Calculated properties

- Co2Si-type distrontium germanide(100) surface, terminated by Sr over Sr and 2 Ge, from the bulk band edges: r²SCAN electron affinity 1.59 eV
- InAl3P4 (P-43m), (100) surface, ending in In (out of InAl) over 2 P, from the bulk band edges: HSE06 electron affinity 2.75 eV
- CaIn2SnO6(11-20) surface (R3), terminated by O over O and O, from the bulk band edges: HSE06 electron affinity 4.71 eV
- smirnite (Bi2O2(TeO3)), O vacancy (V_{O}), 4a site at (0, 0, 0.27): HSE06 (remark: further charges may be stable) transition level above valence band (+2/0) 2.52 eV, transition level below conduction band (+2/0) 0.63 eV
- Mo2SeS3 (P3m1), F on Se's site, in the growth that favours it most: r²SCAN+rVV10 with HSE06 band edges (remark: further charges may be stable) formation energy with Fermi level at valence band top (charge +1) 0.58 eV, formation energy with Fermi level at valence band top (charge -1) 2.66 eV
- chalcopyrite MgGeSb2, Li on the Mg site (Li_{Mg}): HSE06 transition level above valence band (0/-1) 0.02 eV, transition level below conduction band (0/-1) 0.98 eV
- Cu2Cd0.6Zn0.4GeTe4 (I-42m), disordered solid solution: HSE06 calculated band gap with spin-orbit coupling 0.41 eV, calculated least direct gap 0.65 eV, calculated gap bowing 0.04 eV
- silicon phosphide (SiP) (Cmc2_1): r²SCAN+rVV10 layer thickness between outermost nuclei 4.69 Å, layer spacing in the crystal 6.91 Å, shortest contact between layers 3.73 Å